First-principles data

According to PBE, ordered Sn0.5Ge1.5SiN4 (Pm) ((001) plane strained biaxially by +1%) has an energy relative to the unstrained cell of 1.798 meV/atom and a mean in-plane stress, positive in tension of 2.694 GPa.

According to PET-MAD-S 1.6 (machine-learned potential), NiZnSb (F-43m) (+1.5% uniaxial strain along [111]) has an energy relative to the unstrained cell of 1.488 meV/atom and a uniaxial stress, positive in tension of 1.904 GPa.

According to LDA, BaCdPF (P4/nmm) (+1.5% biaxial strain in the (001) plane) has an energy relative to the unstrained cell of 2.813 meV/atom and a mean in-plane stress, positive in tension of 1.510 GPa.

According to r²SCAN, ordered Sn0.25Ge0.25Si0.5O2 (P1) ((001) plane strained biaxially by -1.5%) has an energy relative to the unstrained cell of 1.684 meV/atom and a mean in-plane stress, positive in tension of -0.816 GPa.

According to PET-MAD-S 1.6 (machine-learned potential), cubic zirconium oxide sulfide (under uniaxial strain of +0.75% in the [111] direction) has an energy relative to the unstrained cell of 0.394 meV/atom and a uniaxial stress, positive in tension of 1.124 GPa.

At the PBE+D3 level, Nowotny–Juza lithium zinc nitride ((110) plane strained biaxially by +1.6%) shows an energy relative to the unstrained cell of 4.425 meV/atom and a mean in-plane stress, positive in tension of 3.952 GPa.

According to r²SCAN, ordered Ta0.5Nb0.5As0.25P0.75 (C2) (under uniaxial strain of +1% in the [100] direction) has an energy relative to the unstrained cell of 1.840 meV/atom and a uniaxial stress, positive in tension of 3.702 GPa.

According to PBE, Ga8P7Sb (Cm) (+4.5% uniaxial strain along [010], other dimensions held) has an energy relative to the unstrained cell of 17.00 meV/atom and a uniaxial stress, positive in tension of 5.415 GPa.

At the MACE-MPA-0 (machine-learned potential) level, SiGe (Ama2) (-2% uniaxial strain along [010]) shows an energy relative to the unstrained cell of 2.189 meV/atom and a uniaxial stress, positive in tension of -1.581 GPa.

At the PET-OMAD-S (machine-learned potential) level, SiO2 (P3121) (+2.4% biaxial strain in the (0001) plane) shows an energy relative to the unstrained cell of 3.657 meV/atom and a mean in-plane stress, positive in tension of 1.798 GPa.

According to SevenNet-0 (machine-learned potential), C14 Laves phase NbFe2 (P63/mmc) (-4.5% biaxial strain in the (0001) plane) has an energy relative to the unstrained cell of 40.97 meV/atom and a mean in-plane stress, positive in tension of -12.69 GPa.

According to PBE, ordered AlP0.5As0.25Sb0.25 (Pmm2) (uniaxially strained by +1.5% along [100], zero transverse strain) has an energy relative to the unstrained cell of 2.032 meV/atom and a uniaxial stress, positive in tension of 1.867 GPa.

At the PET-OMat-S (machine-learned potential) level, Co4B3 (C2/c) (+3% uniaxial strain along [010]) shows an energy relative to the unstrained cell of 6.296 meV/atom and a uniaxial stress, positive in tension of 7.906 GPa.

At the r²SCAN level, LaN5Y4 (R-3m) ((0001) plane strained biaxially by +1%) shows an energy relative to the unstrained cell of 3.264 meV/atom and a mean in-plane stress, positive in tension of 3.346 GPa.

According to MACE-MPA-0 (machine-learned potential), Cs2LaTa2O8 (P4/mmm) (+0.8% uniaxial strain along [100]) has an energy relative to the unstrained cell of 0.550 meV/atom and a uniaxial stress, positive in tension of 1.223 GPa.

At the PBE level, O9Pb3Ti2Zr (Pmm2) ((001) plane strained biaxially by +1%) shows an energy relative to the unstrained cell of 0.948 meV/atom and a mean in-plane stress, positive in tension of 0.841 GPa.